DFT results

Task: estimate the AM05 result for ordered Ta0.5Nb0.5 [Cmme, orthorhombic].
Answer: mean density of states in a window of roughly ±0.2 eV centred on EF 1.424 states/eV per atom and average Fermi velocity 4.464 10⁵ m/s

Task: estimate the HSE06 result for actinium rhodium hydride (AcRhH6) [R-3m, rhombohedral] (-2% biaxial strain parallel to (0001)).
Answer: ε⊥ (normal to the (0001) plane) 1.471 %

Q: What does r2SCAN give for Mg4SnSe2Te3 [R3m, rhombohedral] (-1% biaxial strain parallel to (0001))?
A: The lowest Γ-point phonon frequency excluding acoustic modes (imaginary reported as negative) is 46.67 cm^-1.

Q: What does HSE06 give for Ge3C [P6_3mc, hexagonal]?
A: The mean density of states in a window of roughly ±0.2 eV centred on EF is 0.093 states/eV per atom, the shear modulus (VRH average) is 68.47 GPa, the Young's modulus (Voigt–Reuss–Hill average) is 167.7 GPa, the elastic constant C11 is 182.1 GPa, the elastic constant C12 is 60.26 GPa and the elastic constant C13 is 41.04 GPa.